Simulation summary

Q: What does vdW-DF-C09 give for SrMg2Au (space group Cmcm)?
A: The energy of formation is -0.5 eV per atom.

Task: estimate the vdW-DF result for La2IrCuC (space group P4/mmm) (remark: doubtful: it includes the strain energy of another functional's geometry).
Answer: energy of formation -0.5 eV per atom

Task: estimate the LDA result for La₃YSc₂Se₃S₃ (space group Cm, #8) (remark: doubtful: it includes the strain energy of another functional's geometry).
Answer: energy of formation -2.1 eV per atom

Q: What does HSE06 give for ordered LaIn₀.₅Ga₁.₅Al₂ (space group Amm2, #38)?
A: The energy of formation is -0.5 eV per atom.

Q: What does rev-vdW-DF2 give for Si3As4 (space group P-43m)?
A: The energy of formation is 0.0 eV per atom.

Q: What does PET-OMat-S (machine-learned potential) give for MoFe₂Al (space group Fm3̄m, #225) (remark: not the ground state)?
A: The energy of formation is -0.2 eV per atom.

Task: estimate the LDA result for Sr₂RhAuN (space group P4/mmm, #123).
Answer: energy of formation -0.8 eV per atom

Task: estimate the AM05 result for CsNa2As (space group Fm-3m).
Answer: energy of formation -0.2 eV per atom

Q: What does WC give for SrCaZrPbO₆ (space group R3, #146) (remark: doubtful: it includes the strain energy of another functional's geometry)?
A: The energy of formation is -2.6 eV per atom.

Q: What does SevenNet-l3i5 (machine-learned potential) give for ordered LiSn₀.₅Ge₀.₅SeS (space group Cm, #8)?
A: The energy of formation is -0.7 eV per atom.

Task: estimate the RPA@PBEsol result for Rh3Ir (space group Pm-3m) (remark: doubtful: it includes the strain energy of another functional's geometry).
Answer: energy of formation 0.0 eV per atom

Task: estimate the HSE06 result for FrPbF3 (space group R3c).
Answer: energy of formation -2.5 eV per atom

Task: estimate the HSE06 result for ordered Al₀.₂₅Ga₀.₇₅P₀.₂₅As₀.₂₅Sb₀.₅ (space group Pm, #6).
Answer: energy of formation -0.3 eV per atom

Q: What does r²SCAN+D3(BJ) give for Sr₃Si₅ (space group P6̄2m, #189)?
A: The energy of formation is -0.5 eV per atom.

Task: estimate the AM05 result for WRuIrCo (space group Pmmm).
Answer: energy of formation -0.2 eV per atom

Task: estimate the r2SCAN result for PdNiCl₆ (space group R3̄, #148) (remark: not the ground state).
Answer: energy of formation -0.6 eV per atom